Formula	Symmetry	Case	Theory	Result
copper tin oxide CuSnO2	P4mm, tetragonal	two-dimensional structure, 3L	PBE+D3(BJ)	mean nearest-neighbor separation 2.030 Å; vertical distance between the top and bottom atoms 9.936 Å; average layer-to-layer distance 4.205 Å
Pt-Sn compound PtSn2	-	film, in (111) orientation,, thickness ≈ 11 Å, In substituted for the outermost Sn	DFT-PBEsol	mean nearest-neighbor separation 2.753 Å; vertical distance between the top and bottom atoms 9.308 Å; distance from a substituted site to the nearest host atom in the film 2.822 Å
Pd-Ni compound PdNi5	P2/m, monoclinic	(001) surface plane, film thickness 18.3 Å	DFT-PBEsol	mean nearest-neighbor separation 2.457 Å; z_max − z_min of the slab's atomic positions 16.37 Å; shortest interatomic distance d_min 2.423 Å
ordered InP0.5Sb0.5	-	film, in (11-20) orientation,, thickness t ≈ 8 Å (ordered-cell indices), As substitution at the outermost P sites	DFT-PBE	mean nearest-neighbor separation 2.797 Å; vertical distance between the top and bottom atoms 6.316 Å; distance from a substituted site to the nearest host atom in the film 2.724 Å
Bi2MnS2Te2	R3m, rhombohedral	two-dimensional structure, 2L	rev-vdW-DF2	mean nearest-neighbor separation 2.817 Å; vertical distance between the top and bottom atoms 23.39 Å; average layer-to-layer distance 13.12 Å
Ti2CN(010)	Cmmm, orthorhombic	film thickness 4.2 Å	DFT-r2SCAN	mean nearest-neighbor separation 2.071 Å; z_max − z_min of the slab's atomic positions 2.230 Å; shortest interatomic distance d_min 2.034 Å
Pd-Au-Sn compound Pd2AuSn2	P3m1, trigonal	(11-20) surface plane, film thickness 6.7 Å	DFT-PBEsol	mean nearest-neighbor separation 2.683 Å; z_max − z_min of the slab's atomic positions 4.724 Å; shortest interatomic distance d_min 2.624 Å
GaScO3	C2/m	(100) surface, 6.3 Å film	DFT-PBE	mean nearest-neighbor separation 1.900 Å; z_max − z_min of the slab's atomic positions 4.199 Å; shortest interatomic distance d_min 1.853 Å
NiGe	Pmmn	(010) surface, 6.7 Å film	DFT-PBE	mean nearest-neighbor separation 2.381 Å; z_max − z_min of the slab's atomic positions 5.001 Å; shortest interatomic distance d_min 2.346 Å
titanium(IV) oxide(B)	-	(100) surface plane, film thickness 11.8 Å	DFT-PBE	mean nearest-neighbor separation 1.848 Å; z_max − z_min of the slab's atomic positions 10.15 Å; shortest interatomic distance d_min 1.729 Å
lithium bismuth niobium oxide Li2BiNbO6	R-3, rhombohedral	(11-20) surface plane, film thickness 5.1 Å	DFT (LDA)	mean nearest-neighbor separation 1.921 Å; z_max − z_min of the slab's atomic positions 4.656 Å; shortest interatomic distance d_min 1.758 Å
Ti-Ag compound Ti2Ag	I4/mmm, tetragonal	(001) surface plane, film thickness 12.1 Å	DFT-PBE	mean nearest-neighbor separation 2.857 Å; z_max − z_min of the slab's atomic positions 10.02 Å; shortest interatomic distance d_min 2.792 Å
monoclinic YLiO2(010)	P2_1/c, monoclinic	film thickness 6.1 Å	DFT-PBEsol	mean nearest-neighbor separation 1.943 Å; z_max − z_min of the slab's atomic positions 4.346 Å; shortest interatomic distance d_min 1.812 Å
CaZn2Sb2	P-3m1	(10-11) surface, 13.8 Å film	DFT-PBE	mean nearest-neighbor separation 2.769 Å; z_max − z_min of the slab's atomic positions 11.12 Å; shortest interatomic distance d_min 2.610 Å
iron monoantimonide(11-20)	P6_3/mmc, hexagonal	film thickness 4.0 Å	DFT-PBE	mean nearest-neighbor separation 2.542 Å; z_max − z_min of the slab's atomic positions 2.853 Å; shortest interatomic distance d_min 2.502 Å
CoAl2	I4/mmm	(001) surface, 4.1 Å film	DFT-PBEsol	mean nearest-neighbor separation 2.494 Å; z_max − z_min of the slab's atomic positions 2.596 Å; shortest interatomic distance d_min 2.494 Å
W	-	(001) film, about 8 Å thick, with Mo for the outermost W	DFT-PBEsol	mean nearest-neighbor separation 2.508 Å; vertical distance between the top and bottom atoms 7.229 Å; distance from a substituted site to the nearest host atom in the film 2.340 Å
S-phase Al2CuMg(001)	-	film thickness 7.0 Å	DFT-r2SCAN	mean nearest-neighbor separation 2.471 Å; z_max − z_min of the slab's atomic positions 6.010 Å; shortest interatomic distance d_min 2.404 Å
neodymium rhodium silicide NdRh2Si2	I4/mmm, tetragonal	(100) surface plane, film thickness 6.0 Å	DFT-PBEsol	mean nearest-neighbor separation 2.498 Å; z_max − z_min of the slab's atomic positions 4.133 Å; shortest interatomic distance d_min 2.333 Å
PdPtGeSi(010)	Pmc2_1, orthorhombic	film thickness 12.2 Å	DFT-PBEsol	mean nearest-neighbor separation 2.438 Å; z_max − z_min of the slab's atomic positions 10.91 Å; shortest interatomic distance d_min 2.361 Å
Mg-Al compound MgAl	R-3m, rhombohedral	(10-10) surface plane, film thickness 6.2 Å	DFT-PBE	mean nearest-neighbor separation 2.864 Å; z_max − z_min of the slab's atomic positions 5.310 Å; shortest interatomic distance d_min 2.808 Å
hexagonal lanthanum sesquioxide(0001)	-	film thickness 6.0 Å	DFT-PBEsol	mean nearest-neighbor separation 2.406 Å; z_max − z_min of the slab's atomic positions 4.150 Å; shortest interatomic distance d_min 2.334 Å
orthorhombic ruthenium ditelluride(010)	-	film thickness 9.6 Å	DFT-PBEsol	mean nearest-neighbor separation 2.561 Å; z_max − z_min of the slab's atomic positions 8.178 Å; shortest interatomic distance d_min 2.485 Å
KI	Fm-3m	(001) surface, 14.4 Å film	DFT-PBE	mean nearest-neighbor separation 3.565 Å; z_max − z_min of the slab's atomic positions 10.87 Å; shortest interatomic distance d_min 3.535 Å